Simulation summary

1. [HfF(H₂O)₇]³⁺ complex in water, dodecahedral, singlet: ωB97M-V/SMD//B3LYP-D4 with 12 explicit outer waters Σq_IAO(outer H2O) 0.95 e
2. [VO₂F₃]²⁻(aq), trigonal bipyramidal, singlet: ωB97M-V/SMD//B3LYP-D4 with 12 explicit outer waters Σq_IAO(outer H2O) -0.44 e
3. aqueous [Si(C₆H₅O₂)₂(OH)₂] complex, tetrahedral, singlet, ligand bound by 2 phenolic O, protonated at phenolic O ×2; ligand, in any protonation state: catecholate: ωB97M-V/SMD//B3LYP-D4 with 12 explicit outer waters Σq_IAO(outer H2O) 0.12 e
4. aqueous [TeO2F(OH)3]²⁻, octahedral, singlet: ωB97M-V/SMD//B3LYP-D4 with 12 explicit outer waters Σq_IAO(outer H2O) -0.58 e
5. [Bi(C₂H₈N₂)(H₂O)₅]³⁺ complex in water, pentagonal bipyramidal, singlet, ligand bound by 2 amine N; ligand, in any protonation state: ethylenediamine: ωB97M-V/SMD//B3LYP-D4 with 12 explicit outer waters Σq_IAO(outer H2O) 0.57 e
6. aqueous species SnF₃(H₂O)₃⁺, octahedral, singlet: ωB97M-V/SMD//B3LYP-D4 with 12 explicit outer waters Σq_IAO(outer H2O) 0.61 e
7. [Sn(C₃H₂O₄)(OH)₄]²⁻(aq), octahedral, singlet, ligand bound by 2 carboxyl O; ligand, in any protonation state: malonate: ωB97M-V/SMD//B3LYP-D4 with 12 explicit outer waters Σq_IAO(outer H2O) -0.53 e
8. aqueous [Mn(NO₃)(OH)(H₂O)₄] complex, octahedral, sextet, ligand bound by 1 O; ligand, in any protonation state: nitrate: ωB97M-V/SMD//B3LYP-D4 with 12 explicit outer waters Σq_IAO(outer H2O) -0.03 e